Calculated properties

Ni2Cu2Sn3 (space group Amm2) by PET-OMat-S (machine-learned potential) => formation energy 0.04 eV/atom
C<sub>9</sub>H<sub>5</sub>N (space group P-1), +1.5% equibiaxial strain in (010) by rVV10 (remark: doubtful: the cell may not be fully relaxed) => computed smallest direct gap 2.870 eV
Tl<sub>2</sub>LiAgBr<sub>2</sub>Cl<sub>2</sub> (space group Pmm2), lattice fixed to that of Cs<sub>2</sub>LiAgBr<sub>2</sub>Cl<sub>2</sub> by r²SCAN => onset of strong absorption (10 per μm) 3.874 eV, reflectance at 589 nm 12.30 %, refractive index at 589 nm 2.081, extinction coefficient at 589 nm 0.000, refractive index at 193 nm 1.469, extinction coefficient at 193 nm 1.226
niobium vanadium carbide Nb<sub>4</sub>VC<sub>4</sub> (space group I4/m) by MACE-MPA-0 (machine-learned potential) => elastic constant C44 111.6 GPa, Poisson's ratio (Hill average) 0.255, longitudinal speed of sound in a polycrystal 7.482 km/s, transverse speed of sound in a polycrystal 4.289 km/s, elastic Debye temperature 619.1 K
intermetallic NbW<sub>2</sub>AgAl<sub>5</sub> (space group C2) by r²SCAN => shortest distance from Ag to its first shell of neighbours 2.475 Å, longest distance from Ag to its first shell of neighbours 3.018 Å
RhCu (space group I41/amd) by r2SCAN+rVV10 (remark: doubtful: it includes the strain energy of another functional's geometry) => formation energy 0.07 eV/atom
manganese chromium iron silicide Mn<sub>3</sub>Cr<sub>5</sub>Fe<sub>3</sub>Si<sub>5</sub> (space group R3m), +1.5% equibiaxial strain in (0001) by PET-OMat-S (machine-learned potential) => energy relative to the unstrained cell 5.443 meV/atom, mean in-plane stress, positive in tension 4.973 GPa
RePtS3Se (space group P3m1) by r2SCAN+rVV10 (remark: doubtful: the cell is unstable against strain in DFT) => elastic constant C11 86.34 GPa, elastic constant C12 98.17 GPa, elastic constant C13 23.64 GPa, elastic constant C33 32.73 GPa, elastic constant C44 21.40 GPa